According to r²SCAN, CaSnO2S (space group P4mm) (at 600 K) has a frequency below which phonons contribute 50% of κ_L in 100 nm grains of 98 cm-1 and a frequency below which phonons contribute 90% of κ_L in 100 nm grains of 346 cm-1.
According to r2SCAN with spin–orbit coupling, n-type carriers in orthorhombic-I zirconia (space group Pbca, #61) has a peak relaxation-time-normalized power factor at 300 K with S at least 100 μV K⁻¹ in absolute value of 8.1 ×10¹⁰ W/(m K² s).
According to r²SCAN, strontium gallium germanide (SrGaGe) (space group P63/mmc, #194) has an rms displacement of Sr along c at 298 K of 0.098 Å, a r.m.s. amplitude of thermal vibration of Sr transverse to the c-axis at T = 298 K of 0.099 Å, an rms displacement of Ga along c at 298 K of 0.146 Å, a r.m.s. amplitude of thermal vibration of Ga transverse to the c-axis at T = 298 K of 0.087 Å, an rms displacement of Ge along c at 298 K of 0.118 Å and a r.m.s. amplitude of thermal vibration of Ge transverse to the c-axis at T = 298 K of 0.084 Å.
At the r²SCAN level, zinc beryllium sulfide (ZnBeS2) (space group Pna21, #33) (remark: signs depend on the cell's orientation) shows a d15 of 1.1 pC/N, a d24 of 0.8 pC/N, a d31 of 0.3 pC/N, a d32 of 0.3 pC/N and a d33 of -0.1 pC/N.